DFT results

According to r2SCAN+rVV10, Ca/V co-substituted wurtzite AlN with cation-site fractions of 33.3% Ca and 16.7% V (zero pressure, one Al<sub>24</sub>Ca<sub>16</sub>V<sub>8</sub>N<sub>48</sub> SQS, single-domain state) has a clamped-ion e33 of -0.57 C/m2, an e33^int of 1.34 C/m2 and a clamped-ion elastic stiffness constant c33 of 329 GPa.
At the r2SCAN on HSE06 geometries level, a vacant Si site adjacent to H at an interstitial site in 4H-SiC (4H polytype, charge -2, spin 1/2, on the quasi-cubic site of Si, about C1 symmetry, nucleus: C with 4 Si at 1.87 to 1.90 Å, 2.91 Å from the atom with the most spin) (remark: in a test radical the isotropic part was over 25% off the all-electron value) shows an isotropic HFCC for ¹³C of 18.5 MHz and a dipolar part of the ¹³C hyperfine interaction, (A∥ − A<sub>iso</sub>)/2 of 4.57 MHz.
According to HSE06-D3(BJ)//r2SCAN+rVV10, the reaction Si2H6(g) → SiH3* + SiH3* (dissociative adsorption) at the two atoms of one dimer (bare Ge and bare Ge) on otherwise H-terminated Si<sub>0.75</sub>Ge<sub>0.25</sub>(001)-(2×1), coherently strained to Si (−1.0% strain) (surface supercell of 2.36 nm²) (remark: not checked against measurements; one random arrangement of the alloy) has a precursor-state adsorption energy before reaction (negative = bound) of -0.60 eV and a product energy referenced to the separated reactants of -2.42 eV.
At the r2SCAN+rVV10 level, the etch step (*N)2(*NH)Si(CH3) + H2O(g) → (*N)2Si(CH3)(OH)···*NH2 (H2O adding across the Si-N back bond (to *NH)) on NH<sub>2</sub>/NH-terminated β-Si<sub>3</sub>N<sub>4</sub>(0001) (6.0 NH<sub>2</sub>/nm², 6.0 NH/nm²) (in-plane cell area of 1.50 nm²) shows a final-state length of the newly formed Si–O bond of 1.77 Å and a final-state length of the newly formed N–H bond of 1.03 Å.
At the transition-state theory with Eckart tunneling on PW6B95-D3(BJ)//ωB97X-D3(BJ) level, the gas-phase ligand exchange GeH4 + AlCl3 → GeH3Cl + AlHCl2 (remark: not checked against measurements) shows a log₁₀ of the second-order rate constant (cm³ molecule⁻¹ s⁻¹) in the infinite-pressure limit at 100 °C of -23.0, a log₁₀ of the second-order rate constant (cm³ molecule⁻¹ s⁻¹) in the infinite-pressure limit at 200 °C of -20.8, a log₁₀ of the second-order rate constant (cm³ molecule⁻¹ s⁻¹) in the infinite-pressure limit at 300 °C of -19.3 and a log₁₀ of the second-order rate constant (cm³ molecule⁻¹ s⁻¹) in the infinite-pressure limit at 400 °C of -18.3.
According to r2SCAN meta-GGA, Si at the Hf position in monoclinic HfO<sub>2</sub> (charge 0, atom: O with 1 Si at 1.71 Å and 3 Hf at 2.35 to 2.77 Å, 1.7 Å from the defect) has an O Bader charge q (ground state) of -1.51 e and a shift in the QTAIM atomic charge of O from its value in the defect-free crystal of -0.16 e.
At the HSE06 ΔSCF on r2SCAN+rVV10 geometries level, an N atom (in C7H11HfN; bonded to 2 C and Hf; accepting an H bond from O) of the adsorbed product of the step O-Hf(C5H5)(NMe2)2* + H → O-Hf(C5H5)(NMe2)* + HNMe2 (earlier: HfCp(NMe2)3 binds at O-H and loses NMe2 as HNMe2) on silanol-terminated SiO<sub>2</sub> (α-cristobalite, (101) face) with 4.9 single ≡Si–OH sites per nm² (surface coverage 0.61 nm⁻²) (remark: its lab check passed, but had no case like this; the product may have lower forms) shows a N 1s core ionization energy (relative to the vacuum level of the surface with no adsorbate, calibrated using one experimental peak) of 402.98 eV.
According to optB88-vdW//r2SCAN+rVV10, the reaction HfCp(OMe)3 → C8H13HfO3* + H* (by C-H scission; HfCp(OMe)3 = (cyclopentadienyl)trimethoxohafnium) at a full inhibitor layer of bis(dimethylamino)dimethylsilane (bound by SiMe2(NMe2)2 → SiC6H17N2* + ½ H2; 1.9 per nm²) on clean (0001) surface of ruthenium (supercell area of 1.57 nm²) (remark: not checked against measurements) has a reaction energy with the products still adsorbed, referenced to the separated reactants of -0.25 eV.
According to r2SCAN meta-GGA, an O atom (bonded to 2 In and 2 Zn; 3.53 Å from the defect) at interstitial H (charge -1; as a hydroxyl; nearest metals Zn at 2.3 Å, In at 2.4 Å, Zn at 2.4 Å, Zn at 2.5 Å and Zn at 2.8 Å) in amorphous-phase InGaZnO<sub>4</sub> (remark: not checked against measurements; a learned potential made the glass; it may ionize in a larger cell; metals trap two of the electrons, and in HSE06 such forms are almost never as stable as charge +1; includes a lasting rearrangement of the glass; without the cell's charged background, about 0.2 eV higher per unit of positive charge; with the core hole its sign may differ) has an initial-state chemical shift of the O 1s binding energy from its mean in the defect-free film of 0.25 eV and an initial-state contribution to the O 1s binding energy shift, referenced to the same atom with no defect present of -0.01 eV.
According to CCSD(T)//ωB97X-D3(BJ), the gas-phase electron-impact dissociative ionization FeH<sub>2</sub>(CO) + e⁻ → FeH<sub>2</sub>⁺ (rearranged) + CO + 2e⁻ (remark: not checked against measurements; a ground state's spin is unsure) has a 0 K thermochemical threshold energy of 8.35 eV.
According to ωB97M-V//r2SCAN+rVV10, the reaction Hf* + 4 F* + Zn(C2H5)2(g) → Hf vacancy + HfF3(C2H5)(g) + ZnF(C2H5)(g) at a top Hf atom (originally bonded to 6 F) on amorphous form of HfF<sub>4</sub> (cell area 1.39 nm²) (remark: r2SCAN+rVV10 missed its lab check on which materials etch; one site of one small amorphous model) has an overall reaction energy per removed atom of 4.09 eV.
According to HSE06 on r2SCAN geometries, the Ga vacancy at the Ga core of the 30° Shockley partial in GaAs [No. 216] (Burgers vector 1/6⟨112⟩, line along ⟨110⟩, glide plane (111), core structure: glide set, with its core atoms paired along the line, one defect per 16.0 Å of line) (remark: the same calculation in r2SCAN missed its lab check in Si; includes the potential of a charged line, which depends on the cell) has a defect–dislocation binding energy at E<sub>F</sub> = E<sub>V</sub> + 0.42 eV, positive for attraction of 2.22 eV and a defect–dislocation binding energy at E<sub>F</sub> = E<sub>V</sub> + 1.27 eV, positive for attraction of 0.64 eV.
According to r2SCAN+rVV10 with PBEsol's Born charges and ε∞, TiO<sub>2</sub> in its rutile form ((110) film at +3% biaxial strain, space group Ima2, the ideal rutile cell's axes a ≤ b, single domain at 0 K and fixed strain) (remark: this method missed its lab check; the cell is polar, so this may be a frozen ferroelectric's response; undoped rutile TiO2 comes out much too soft) has a large-signal out-of-plane permittivity over ±1 MV/cm of 101, an out-of-plane induced polarization at 1 MV/cm of 8.82 μC cm⁻² and an out-of-plane energy storage density at 1 MV/cm of 4.35 J/cm³.
According to B2GP-PLYP-D3(BJ)//ωB97X-D3(BJ), the BO + H⁻ channel of DEA to gaseous B(O)H (remark: not checked against measurements) has a 0 K thermochemical threshold energy of 4.21 eV.
At the scalar-relativistic CCSD(T) level, an isolated pair of neutral Te and Ta atoms (lowest electronic state found, classical scattering by the repulsive part of the potential, by centre-of-mass energy) (remark: not checked against measurements) shows a momentum-transport cross section for collisions at 100 eV of 5.75 Å².
At the HSE06 (relaxed in HSE06) level, fluorine substituting for oxygen in amorphous indium gallium zinc oxide (In:Ga:Zn = 1:4:1) (O site, first coordination shell in the undefected structure: 3 Ga at 1.81, 1.93, 1.94 Å) (remark: a learned potential made the glass; not checked against measurements; one site in one model) shows an O vacancy filling energy relative to ½F<sub>2</sub> (q = 0 empty, q = +1 filled, E<sub>F</sub> at the CBM, negative if exothermic) of -4.23 eV and an O vacancy filling energy relative to ½F<sub>2</sub> (q = +2 empty, q = +1 filled, E<sub>F</sub> at the CBM, negative if exothermic) of -5.28 eV.
At the rev-vdW-DF2 level, CH<sub>3</sub>OH* dissociation to CH<sub>2</sub>OH* and H* on the PhEt-covered Mo(110) surface (1.7 PhEt/nm²) (1.75 nm² cell, PhEt: ethylbenzene) (remark: this method missed its lab check on clean surfaces' barriers; the search may have missed a lower arrangement of the layer; the clean surface's cell may differ in width) shows a TS energy shift, covered minus clean surface, gas-referenced of 0.15 eV.
At the r2SCAN meta-GGA level, an In atom (bonded to 6 O at 2.07 to 2.36 Å) in amorphous In-Ga-Zn oxide (In:Ga:Zn = 2:1:3) (defect-free, quenched sample 1) (remark: such values missed their lab check, which had only other elements; a learned potential made the glass) shows a ¹¹⁵In quadrupole coupling C_Q (eQV_zz/h) of -221 MHz and a η (EFG) of 0.38.
At the r2SCAN-D4//ωB97X-D3(BJ) level, gas-phase NH<sub>2</sub>⁺ formation via e⁻ + InH<sub>2</sub>(NH<sub>2</sub>) → InH<sub>2</sub> + NH<sub>2</sub>⁺ + 2e⁻ (remark: not checked against measurements) shows a 0 K thermochemical threshold energy of 14.16 eV.
At the TASK on r2SCAN geometries level, P-doped Ge (Fd-3m, 8.1×10²⁰ cm⁻³, 1.85 at.% substitutional P) (periodic dopants in the neutral charge state, undoped r2SCAN lattice vectors, spin-orbit effects omitted, bottom of the conduction band taken at L) (remark: the same calculation in HSE06 missed its lab check; the sampled k-points may miss some valleys) shows an absorption-edge blueshift for the pristine host with as many added electrons and a uniform compensating background of 0.564 eV, an optical effective mass of the undoped host with the same number of electrons added in a jellium background of 0.170 m₀ and a Drude plasma frequency of the pristine host with the same electron concentration and a uniform compensating background of 2.56 eV.
According to CCSD(T)//PBE0-D3(BJ), the gas-phase reaction AlCl2(StBu) → AlCl2(SH) + Me2C=CH2 (remark: not checked against measurements) has a reaction enthalpy at 298 K of 69.6 kJ mol⁻¹.
According to ωB97M-V/C-PCM//B3LYP-D4, aqueous-phase scission of the germanium–silicon bond in Ge(SiH<sub>3</sub>)<sub>3</sub>-SiH<sub>3</sub> (a molecular model for SiGe) by HF (3 extra explicit H2O, [etchant] = 1 M, direct route, no adduct) (remark: this method missed its lab check) has a ΔG<sub>RC</sub> relative to isolated reactants (T = 25 °C) of 37.0 kJ mol⁻¹, a Gibbs energy at 25 °C of the activated complex (formation of Ge–F, rupture of Ge–Si, 4 hydrogen transfers) taking the separated reactants as zero of 216.8 kJ mol⁻¹ and a product-complex free energy at 25 °C, referenced to the free reactants of 40.4 kJ mol⁻¹.
According to DLPNO-CCSD(T)/CBS//B3LYP-D4 plus ωB97M-V/SMD solvation with no outer waters and a literature proton hydration energy, the aqueous-phase deprotonation reaction [GaCl(H<sub>2</sub>O)<sub>5</sub>]²⁺ → [GaCl(OH)(H<sub>2</sub>O)<sub>4</sub>]⁺ + H⁺ (remark: the same calculation in ωB97M-V/SMD missed its lab check; the method's mean absolute error on like measurements is 4.4 log units) has a pKa (25 °C) of -1.1.
At the PBEsol on HSE06 geometries level, interstitial C (charge -1; spin moment 1 μB; 3.1 Å into the 4H-SiC from the interface at the Si face (0001) of 4H-SiC; nearest its centre are C at 0.0 Å, C at 1.4 Å and Si at 1.8 Å) in a stack of 4H-SiC/SiO<sub>2</sub> heterostructure formed on the polar faces (remark: atoms' shifts narrowly missed their lab check; one small model of the interface) shows a defect-induced C 1s core-level binding energy shift (initial-state approximation, single atom at 2.8 Å from the defect centre, higher-valued of 2 groups there) of -0.49 eV, an initial-state Si 2p binding energy shift due to the defect, for a single atom 2.9 Å from the defect centre of -1.29 eV, an initial-state Si 2p binding energy shift due to the defect, for a single atom 3.0 Å from the defect centre of -0.32 eV, a defect-induced ΔE<sub>B</sub>(C 1s) (initial state, one atom 3.0 Å from the defect center, lower of 2 distinct values there) of -0.30 eV, a defect-induced C 1s core-level binding energy shift (initial-state approximation, single atom at 3.0 Å from the defect centre, higher-valued of 2 groups there) of -0.24 eV and a defect-induced ΔE<sub>B</sub>(Si 2p) (initial state, averaged over 2 atoms 3.1 Å from the defect center) of -0.39 eV.
According to r2SCAN ΔSCF on r2SCAN+rVV10 geometries, a surface Si atom (bonded to 3 Si, and to Al of the adsorbate; 0.4 Å below the adsorbate-free surface's top heavy atom) beside intact adsorbed AlCl3 on pristine p(2×2)-reconstructed Si(100) with buckled dimers (surface coverage 0.85 nm⁻²) (remark: its lab check passed, but had no case like this) has a Si 2p3/2 core ionization energy (relative to the vacuum level of the surface with no adsorbate, calibrated using one experimental peak) of 104.15 eV, a Si 2p3/2 binding energy shift relative to the substrate peak of -0.10 eV, a Si 2p3/2 BE shift from the substrate line (initial-state part only) of -0.17 eV and a final-state (screening) contribution to the Si 2p3/2 binding energy shift from the substrate line of 0.07 eV.
According to rev-vdW-DF2, inward F diffusion at Al-terminated θ-CuAl<sub>2</sub>(001) (starting at the energetically preferred surface site and ending at the preferred site in the first 2.15 Å below the surface, 1.4 F atoms/nm²) (remark: not checked against measurements; not fully relaxed; run without spin, though it may be magnetic) has a rate prefactor ν at 300 °C of 2.8e+12 s⁻¹.
According to HSE06-D3(BJ)//r2SCAN+rVV10, the etch reaction ScF3(s) + 3 CH4(g) → Sc(CH3)3(g) + 3 HF(g) of crystalline ScF<sub>3</sub> [Pm-3m] (remark: only r2SCAN+rVV10 has a lab check's verdict) has an overall reaction energy per removed atom of 11.48 eV.
According to r2SCAN with a full core hole, an O atom (neighbours Ga at 1.88 Å (which has 4 O), In at 2.06 Å (4 O), In at 2.07 Å (5 O)) in amorphous In-Ga-Zn-O (In:Ga:Zn = 10:1:1) (no defects, quench #4, broadening = 1 eV, energy calibrated to expt. ZnO peak) (remark: not checked against measurements; a learned potential made the glass) has an O K-edge absorption cross section at the 1st of 2 peaks of 1.04 Mb and an O K-edge XANES peak height (absolute cross section, 2nd of 2 peaks) of 0.36 Mb.
According to r2SCAN+rVV10, a C atom (in C4H13AlN; bonded to 2 H, N and C) of reacted AlH3(NEtMe2) (split into C4H13AlN (on Cu) and H (on Cu)) on pristine copper (111) substrate (surface coverage 1.14 nm⁻²) (remark: other products may be lower) has an interatomic distance between bonded C and H atoms of 1.10 Å, an interatomic distance between bonded C and N atoms of 1.50 Å, a C–C bond length of 1.51 Å and a z coordinate relative to the highest non-hydrogen atom of the slab without adsorbate of 3.3 Å.
At the LAK on r2SCAN geometries level, SiGe (F-43m) at 6.25% Tl occupancy of the Ge site (1.5×10²¹ Tl atoms per cm³) (non-SOC calculation, ordered alloy host at its undoped r2SCAN lattice constants, periodic neutral impurity array) (remark: not checked against measurements) shows an energy difference between the valence band edge and the Fermi level (E<sub>v</sub> − E<sub>F</sub>) of 0.385 eV and a distance of the Fermi level below the bottom of the conduction band of 1.276 eV.
According to rev-vdW-DF2, the reaction Rh(CH2CHCHCH2)(Cp)* + H* → Rh(CH2CHCHCH2)* + CpH* on Rh(111) (remark: this method missed its lab check; the saddle is only one stage's, and another may be higher; a lower path, on which other bonds change too, may exist; DFT didn't follow the whole path) has a reaction barrier referenced to the separately adsorbed reactants of 1.48 eV.
At the HSE06 on r2SCAN geometries level, an O atom (bonded to 1 Ga and 2 Zn; 3.06 Å from the defect) at interstitial H (charge -1; as H on metal; nearest metals Zn at 1.7 Å, Zn at 1.7 Å, In at 2.5 Å, Ga at 3.0 Å and Zn at 3.2 Å) in amorphous In-Ga-Zn-O (In:Ga:Zn = 2:1:1) (remark: such values missed their lab check; a learned potential made the glass; usually not the lowest form at this charge) shows an electric quadrupole coupling constant C_Q of the O-17 nucleus of 4.26 MHz.